| Crystal | Space group | Method | Nearest neighbours (Cu–F) [Å] | Nearest neighbours (Ca–F) [Å] | Nearest neighbours (Rb–F) [Å] |
|---|---|---|---|---|---|
| Rb<sub>3</sub>CaCu<sub>2</sub>F<sub>9</sub> | P-3m1 | r2SCAN meta-GGA | 2.02 | 2.22 | 2.93 |